Computed values

[DFT (r2SCAN)] zinc sulphide [F4̄3m, No. 216], H interstitial at the (111) intrinsic stacking fault, net charge +1 e (remark: not checked against measurements; the reference site may not be converged): minimum segregation energy over sites in the planar fault, for the side of the polar fault on which the defect has the lower energy, negative if bound to the fault = -0.067 eV
[LAK + Boltzmann transport with a constant relaxation time] Pt2NiGe [Fmmm], r2SCAN structure, axes a < b < c (remark: the same calculation in r2SCAN missed its lab check on Hall coefficients for a constant mean free path; the mean Hall coefficient's sign depends on the scattering that is assumed): ordinary RH at 295 K (H ∥ a, low-field limit, negative if electron-like) = 9.03 ×10⁻¹⁰ m³/C, initial slope dρ_H/dB of the ordinary Hall resistivity for B ∥ b at 295 K (negative if electron-like) = 5.06 ×10⁻¹⁰ m³/C, ordinary Hall coefficient R0 in the low-field limit (T = 295 K, H ∥ c, negative for electrons) = -5.75 ×10⁻¹⁰ m³/C, orientation-averaged normal Hall coefficient at 295 K (low field, negative for n-type conduction) = 2.78 ×10⁻¹⁰ m³/C
[ωB97M-V//ωB97X-D3(BJ)] gas-phase ion-pair formation e⁻ + CH2NMe2 → CH3N(CH)CH3⁺ + H⁻ + e⁻, parent molecule: dimethylaminomethyl radical (remark: not checked against measurements): 0 K thermochemical limit for the reaction = 9.74 eV
[r²SCAN+rVV10] α-SiO₂(0001) (quartz) with 9.7 geminal Si–OH groups per nm², surface O atom (bonded to Si, and to Zr of the adsorbate; accepting an H bond from O; 0.3 Å above the adsorbate-free surface's top heavy atom) beside reacted Zr(NMe2)4 (turned into C8H25N4Zr (with H from the slab, on O)), surface coverage 0.70 nm⁻² (remark: other products may be lower): internuclear distance of the oxygen-silicon bond = 1.60 Å, r(O_surf–Zr_ads) = 2.18 Å, H···acceptor distance of the hydrogen bond accepted from O = 1.82 Å